Calculated properties

Within DFT-r2SCAN, BeB₂C₂ (space group Cc) is found to have a ρ of 2.31 g cm⁻³ and a cohesion energy of 6.42 eV/atom.

Within DFT-PBE, CaK₂XeO₆ (space group Fm-3m) is found to have a ρ of 3.88 g cm⁻³, a decomposition energy ΔE_d (compound minus competing phases) of 254 meV/atom and a cohesion energy of 3.10 eV/atom.

WMnI₅ (space group C222₁) was studied in r²SCAN+U+rVV10, where its ρ equals 5.48 g cm⁻³.

Pd₃Rb₂S₄ (space group Fmmm) was studied in DFT-PBE, where its ρ equals 4.38 g cm⁻³, its decomposition energy ΔE_d (compound minus competing phases) equals -84 meV/atom and its cohesion energy equals 3.52 eV/atom.

Hg₄TeI₂ (space group C2) was studied in rev-vdW-DF2, where its ρ equals 8.35 g cm⁻³.

AlFe₃Co₂O₈ (space group R3m) was studied in PBE+U, where its ρ equals 4.85 g cm⁻³.

Within DFT-r2SCAN, HfLu₂O₅ (space group C2/c) is found to have a ρ of 9.32 g cm⁻³, a decomposition energy ΔE_d (compound minus competing phases) of 55 meV/atom and a cohesion energy of 7.45 eV/atom.

Within DFT-r2SCAN, TiMnSb4 (space group I422) is found to have a ρ of 7.49 g cm⁻³, a cohesion energy of 3.23 eV/atom and a DOS(E_F) of 0.304 per eV per atom.

Experimentally, SnBr4 (P21/c) has a density of 3.7 g/cm³ (298 K) and a cohesive energy of 2.28 eV per atom (heats of formation). tin(IV) bromide (SnBr₄) (space group P2₁/c) was studied in r²SCAN+rVV10, where its ρ equals 4.11 g cm⁻³ and its cohesion energy equals 2.62 eV/atom.

Within DFT-r2SCAN, Ir₃Mn₃Ge₂B (space group P-62m) is found to have a ρ of 12.61 g cm⁻³, a decomposition energy ΔE_d (compound minus competing phases) of 209 meV/atom, a cohesion energy of 5.22 eV/atom and a DOS(E_F) of 0.53 per eV per atom.

Within DFT-r2SCAN, Zn₇Cu₄Ru₃Sc₄ (space group P4/mmm) (no spin) is found to have a ρ of 7.41 g cm⁻³, a cohesion energy of 3.65 eV/atom and a DOS(E_F) of 0.38 per eV per atom.

Within DFT-r2SCAN, Co₂BiSrO₆ (space group C2) is found to have a ρ of 5.94 g cm⁻³, a decomposition energy ΔE_d (compound minus competing phases) of 166 meV/atom and a cohesion energy of 4.60 eV/atom.